{"formula": "SrMgSn(PO4)2", "sg": "P-1", "xc": "r2SCAN", "m_e* at 5° from a [m0]": 0.88, "effective mass of electrons at an angle of 8° to the crystallographic b axis [m0]": 8.7, "m_e* at 7° from the ab-plane normal [m0]": 28}
{"formula": "Rb₃In₃RhO₈", "sg": "R3̄m", "xc": "r2SCAN", "electron effective mass in the ab plane [m0]": 1.7, "effective mass of electrons along the crystallographic c axis [m0]": 3.4}
{"formula": "C14H19NO2", "sg": "P21", "xc": "r²SCAN+rVV10", "electron m* at 7° relative to [101̄] [m0]": 2.2, "electron m* at 11° relative to [101] [m0]": 5.3, "electron m* (∥ b) [m0]": 20}
{"formula": "ZnSiF6", "sg": "P-31c", "xc": "r2SCAN", "electron effective mass in the ab plane [m0]": 0.60, "effective mass of electrons along the crystallographic c axis [m0]": 0.54}
{"formula": "NaLiB₄O₇", "sg": "Fdd2", "xc": "r2SCAN", "effective mass of electrons along the crystallographic c axis [m0]": 0.58, "electron m* (∥ b) [m0]": 0.68, "m_e*[100] [m0]": 0.71}
{"formula": "MnCrTiO₆", "sg": "P4₂nm", "xc": "r²SCAN+U", "electron effective mass in the ab plane [m0]": 2.6, "effective mass of electrons along the crystallographic c axis [m0]": 5.9}
{"formula": "RbK₂Sn₂Br₇", "sg": "Imm2", "xc": "r²SCAN+rVV10", "m_e*[100] [m0]": 0.12, "effective mass of electrons along the crystallographic c axis [m0]": 1.6}
{"formula": "K₄(H₃AsO₄)(HSO₄)₂(SO₄)", "sg": "P1̄", "xc": "r2SCAN", "electron m* at 8° relative to [011̄] [m0]": 0.98, "m_e* at 9° from a [m0]": 1.0, "electron m* at 12° relative to [11̄1̄] [m0]": 1.2}
{"formula": "Ra2Mn(OH)6", "sg": "P21/c", "xc": "r²SCAN+U", "electron m* (∥ b) [m0]": 0.37, "m_e* at 5° from a [m0]": 0.38, "m_e* at 5° from the ab-plane normal [m0]": 0.39}
{"formula": "Fr₂Sn(NH₂)₆", "sg": "P3̄", "xc": "r2SCAN", "electron effective mass in the ab plane [m0]": 0.34, "effective mass of electrons along the crystallographic c axis [m0]": 0.37}
{"formula": "Ba2CeBe2P4", "sg": "C2/m", "xc": "r2SCAN", "electron m* (∥ b) [m0]": 4.2, "effective electron mass at 5° to the c direction [m0]": 21, "electron mass in a direction 5° away from the perpendicular to the b–c plane [m0]": 36}
{"formula": "K₃La₂InS₆", "sg": "C2/m", "xc": "r²SCAN+rVV10", "m_e*[100] [m0]": 0.55, "electron m* (∥ b) [m0]": 0.57, "out-of-plane (⊥ ab) electron effective mass m* [m0]": 15}
{"formula": "K2InCl4F", "sg": "P4/mmm", "xc": "r²SCAN+rVV10", "electron effective mass in the ab plane [m0]": 0.51, "effective mass of electrons along the crystallographic c axis [m0]": 0.69}
{"formula": "C4H10Cl2N6O4Zn", "sg": "P21/c", "xc": "r²SCAN+rVV10", "electron m* (∥ b) [m0]": 2.3, "m_e* at 3° from a [m0]": 3.0, "m_e* at 3° from the ab-plane normal [m0]": 10}
{"formula": "Tl₃Ni₂F₇", "sg": "Cmmm", "xc": "r²SCAN+U+rVV10", "effective mass of electrons along the crystallographic c axis [m0]": 0.35, "m_e*[100] [m0]": 0.78, "electron m* (∥ b) [m0]": 1.0}
{"formula": "C₁₂H₁₀Cl₂N₂O₂", "sg": "P1̄", "xc": "r²SCAN+rVV10", "effective mass of electrons at an angle of 5° to the crystallographic b axis [m0]": 3.7, "electron m* at 17° relative to [11̄1] [m0]": 31}